First-principles data

We ran r2SCAN on In2 Pd3 Sn3 (R-3m) (at 10 GPa) and found that its calculated bandgap energy is 0.00 eV.